First-principles data

Crystal  Space group  Case  expt.  Theory  Remark  Result
alpha-molybdic oxide  -  -  -  rev-vdW-DF2  -  hole mass (harmonic mean over directions) 1.663 m_e
NaInHfF6  P312, #149  +3% biaxial strain parallel to (10-10)  -  WC  -  hole mass (harmonic mean over directions) 1.611 m_e; energy relative to the unstrained cell 1.940 meV/atom; mean in-plane stress, positive in tension 0.698 GPa
SrPbCl6  R-3m  -  -  mTASK  doubtful  hole mass (harmonic mean over directions) 0.847 m_e
Cs2MnCl4  I4/mmm  -  ordered moment 4.9 μB (α (low-temperature, K2NiF4 type), for Mn, 4.2 K, neutron diffraction)  LMBJ  not the ground state  hole mass (harmonic mean over directions) 0.881 m_e; largest spin moment on one atom 4.515 μB
CsMg3ZnPAs2  Pmm2, #25  -0.5% biaxial strain parallel to (010)  -  PBEsol  -  hole mass (harmonic mean over directions) 0.383 m_e; median energy of the optical transitions 3.808 eV; energy relative to the unstrained cell 0.339 meV/atom; mean in-plane stress, positive in tension -0.389 GPa
Cs2ZnSi  Cmcm, #63  -  -  PBEsol  -  hole mass (harmonic mean over directions) 0.462 m_e; shear modulus (Hill average) 4.34 GPa; Young's modulus (Hill average) 11.87 GPa; Poisson's ratio (Hill average) 0.367; longitudinal speed of sound in a polycrystal 2.234 km/s
gamma-magnesium orthogermanate  -  under 7.5 GPa pressure  -  r2SCAN+D3(BJ)  -  hole mass (harmonic mean over directions) 0.950 m_e
AlPGeS  P3m1  -  -  r2SCAN+D3(BJ)  -  hole mass (harmonic mean over directions) 0.451 m_e; shear modulus (Hill average) 23.92 GPa; Young's modulus (Hill average) 59.23 GPa; elastic constant C11 142.6 GPa; elastic constant C12 32.17 GPa
K3Na2Br5  I4/mmm, #139  -  -  rSCAN  -  hole mass (harmonic mean over directions) 1.488 m_e
Pd2TeSeO6  Cm  -1% uniaxial strain along [010]  -  mBEEF  -  hole mass (harmonic mean over directions) 2.289 m_e
chalcopyrite copper aluminium diselenide  I-42d, #122  +1.5% biaxial strain parallel to (100)  -  GLLB-SC  -  hole mass (harmonic mean over directions) 0.516 m_e
La5KS8  I-4, #82  -  -  r2SCAN  -  hole mass (harmonic mean over directions) 0.763 m_e
K2Ge2H4ICl  Pm, #6  -  -  PBEsol  -  hole mass (harmonic mean over directions) 1.570 m_e
C3H12InN  R3m, #160  -  -  HSE06+D3(BJ)  doubtful  hole mass (harmonic mean over directions) 2.756 m_e
strontium plumbate (SrPbO3)  I4/mcm, #140  -  -  r2SCAN  -  hole mass (harmonic mean over directions) 0.594 m_e
CdH2  Pbcn, #60  -  -  r2SCAN  -  hole mass (harmonic mean over directions) 0.447 m_e; shear modulus (Hill average) 18.89 GPa; Young's modulus (Hill average) 50.99 GPa; Poisson's ratio (Hill average) 0.350; longitudinal speed of sound in a polycrystal 3.863 km/s; transverse speed of sound in a polycrystal 1.857 km/s
Y2TaN3O  Immm  on the lattice of La2TaN3O  -  PBEsol  -  hole mass (harmonic mean over directions) 0.286 m_e
Sc2Si4O11  P-1, #2  -  -  r2SCAN+D3(BJ)  doubtful  hole mass (harmonic mean over directions) 5.668 m_e
Gd2WO6  I-42m  -  -  MVS  -  hole mass (harmonic mean over directions) 2.323 m_e; largest spin moment on one atom 6.754 μB
AsS2  C2/m, #12  uniaxially strained by +2% along [010]  -  optPBE-vdW  -  hole mass (harmonic mean over directions) 0.454 m_e; energy relative to the unstrained cell 1.962 meV/atom; uniaxial stress, positive in tension 1.298 GPa
Na2InBiI6  R3, #146  -  -  LDA (VWN)  -  hole mass (harmonic mean over directions) 0.480 m_e
lithium barium orthosilicate (Li2BaSiO4)  I-42m, #121  -1% biaxial strain parallel to (100)  -  r2SCAN+rVV10  doubtful  hole mass (harmonic mean over directions) 1.198 m_e
orthorhombic WSnO4  -  shear strain of +1.2% between the [010] and [001] directions  -  PBEsol  -  hole mass (harmonic mean over directions) 1.395 m_e; energy relative to the unstrained cell 0.378 meV/atom; shear stress 0.728 GPa
C12H12S4  P2_1/c, #14  under 6 GPa pressure  -  rVV10  doubtful: the cell isn't fully relaxed  hole mass (harmonic mean over directions) 0.619 m_e
InGaP2  P3m1  -0.75% biaxial strain in the (0001) plane  -  PBEsol  -  hole mass (harmonic mean over directions) 0.197 m_e; energy relative to the unstrained cell 1.294 meV/atom; mean in-plane stress, positive in tension -1.248 GPa
rubidium tetrathioarsenate (Rb3AsS4)  I-43m, #217  -  -  v2-sregTM  -  hole mass (harmonic mean over directions) 1.926 m_e
gamma-nitrogen (N)  -  under 1 GPa pressure  -  MVS  doubtful  hole mass (harmonic mean over directions) 4.912 m_e
C2H6Zn  P2_1/c, #14  -  -  HSE12s  doubtful  hole mass (harmonic mean over directions) 2.788 m_e
Rb2TlCl5  I4mm  -  -  r2SCAN  -  hole mass (harmonic mean over directions) 1.922 m_e; median energy of the optical transitions 9.034 eV
zirconium molybdate (ZrMo2O8)  P-3m1, #164  under 4.5 GPa pressure  -  LDA  -  hole mass (harmonic mean over directions) 2.174 m_e
TlSbF8  Amm2, #38  -  -  r2SCAN  doubtful  hole mass (harmonic mean over directions) 0.953 m_e
NaLiZnS2  P3m1  +1.5% biaxial strain in the (0001) plane  -  r2SCAN  -  hole mass (harmonic mean over directions) 0.792 m_e; energy relative to the unstrained cell 2.906 meV/atom; mean in-plane stress, positive in tension 1.664 GPa